Computed values

We ran r²SCAN+rVV10 on initially bare 4H-SiC(11-20), after adsorbing 7.5 O per nm² (1.07 nm² cell) (remark: a rebuilt layer, which a real surface needn't reach; from a provisional projection) and found that its mean ICOHP of the intact back bonds to C before the modification (surface Si bonded to 1 O of the added atoms) is -7.27 eV and its mean ICOHP of the intact back bonds to C after the modification (surface Si bonded to 1 O of the added atoms) is -7.40 eV.